DFT results

Calculations on an O atom (bonded to 1 In, 1 Ga and 1 Zn at 1.84 to 2.04 Å) in InGaZnO$_4$ quenched into the amorphous state at 270 K ps⁻¹ (melt-quench model no. 1, without defects) with r2SCAN meta-GGA (remark: such values missed their lab check; a learned potential made the glass) yield a NQCC C_Q for ¹⁷O of 5.79 MHz and a η (EFG) of 0.24.